Computed values

Crystal, Space group, Case, Theory, Remark, Result
cubic diamond (C), -, "defect pair of substitutional boron and substitutional boron, charge -1, spin 1/2, about D3d symmetry, nucleus: C with 4 C at 1.54 Å, 4.25 Å from the atom with the most spin, mean of 6 alike", HSE06 hybrid DFT, -, isotropic ¹³C hyperfine coupling constant 0.83 MHz; dipolar ¹³C hyperfine coupling constant T (A∥ = a_iso + 2T) 0.39 MHz; local spin population from Voronoi analysis 0.002 electrons; p-orbital spin population in the atom's PAW sphere 0.001 electrons
α-Al2O3, R-3c, "C on Al's site next to Zn on Al's site, charge +1, spin 1/2, about C1 symmetry, nucleus: C with 3 O at 1.28 to 1.30 Å, part of the defect, 2.83 Å from the atom with the most spin", PBEsol on HSE06 geometries, -, isotropic ¹³C hyperfine coupling constant -0.17 MHz; dipolar ¹³C hyperfine coupling constant T (A∥ = a_iso + 2T) 0.52 MHz; local spin population from Voronoi analysis 0.000 electrons
4H-SiC, -, "defect pair of a carbon-on-silicon antisite and gallium incorporated on the silicon sublattice, 4H polytype, charge 0, spin 1/2, on the hexagonal site of Si and the quasi-cubic site of Si, about Cs symmetry, nucleus: C with 1 C at 1.59 Å, 2 Si at 1.93 Å and 1 Ga at 2.20 Å, with the most spin", r2SCAN on HSE06 geometries, in a test radical the isotropic part was over 25% off the all-electron value, isotropic ¹³C hyperfine coupling constant 68.5 MHz; dipolar ¹³C hyperfine coupling constant T (A∥ = a_iso + 2T) 36.3 MHz
beta-Ga₂O₃, -, "defect pair of carbon incorporated on the oxygen sublattice and a lithium interstitial, charge 0, spin 1/2, on the O site with 4 Ga at a mean 2.01 Å, about C1 symmetry, nucleus: C with 4 Ga at 1.92 to 2.23 Å and 1 Li at 2.17 Å, part of the defect and with the most spin", HSE06 hybrid DFT, this charge is never the stable one, isotropic ¹³C hyperfine coupling constant 44.5 MHz; dipolar ¹³C hyperfine coupling constant T (A∥ = a_iso + 2T) 59.2 MHz; local spin population from Voronoi analysis 0.679 electrons; integrated s spin density inside the atomic PAW sphere 0.018 electrons; p-orbital spin population in the atom's PAW sphere 0.332 electrons
ordered Hf₀.₅Zr₀.₅O₂, "Pc, monoclinic", "defect pair of carbon incorporated on the oxygen sublattice and tungsten incorporated on the hafnium sublattice, polar orthorhombic phase, Hf and Zr in alternate (001) planes, charge +1, spin 1/2, on the O site with 2 Hf and 1 Zr at a mean 2.11 Å, about C1 symmetry, nucleus: C with 1 W at 1.85 Å, 1 Hf at 2.36 Å and 1 Zr at 2.36 Å, part of the defect and with the most spin", DD-PBE0 on HSE06 geometries, this charge is never the stable one, isotropic ¹³C hyperfine coupling constant 29.2 MHz; dipolar ¹³C hyperfine coupling constant T (A∥ = a_iso + 2T) 43.8 MHz; local spin population from Voronoi analysis 0.522 electrons
Ge, -, "defect pair of substitutional carbon and substitutional nitrogen, at the measured lattice, charge -2, spin 1/2, about C1 symmetry, nucleus: C with 1 N at 1.24 Å and 2 Ge at 2.05 to 2.10 Å, part of the defect, 4.3 Å from the atom with the most spin", HSE06 hybrid DFT, probably depends on the cell's size, isotropic ¹³C hyperfine coupling constant 2.04 MHz; dipolar ¹³C hyperfine coupling constant T (A∥ = a_iso + 2T) -0.16 MHz; local spin population from Voronoi analysis 0.003 electrons; p-orbital spin population in the atom's PAW sphere 0.001 electrons
h-BN, -, "defect pair of carbon incorporated on the nitrogen sublattice and carbon incorporated on the nitrogen sublattice, at the measured lattice, charge -1, spin 1/2, about C2v symmetry, nucleus: C with 3 B at 1.48 to 1.50 Å, part of the defect and with the most spin, mean of 2 alike", HSE06 hybrid DFT, -, isotropic ¹³C hyperfine coupling constant 14.3 MHz; dipolar ¹³C hyperfine coupling constant T (A∥ = a_iso + 2T) 30.0 MHz; local spin population from Voronoi analysis 0.332 electrons; integrated s spin density inside the atomic PAW sphere 0.007 electrons; p-orbital spin population in the atom's PAW sphere 0.167 electrons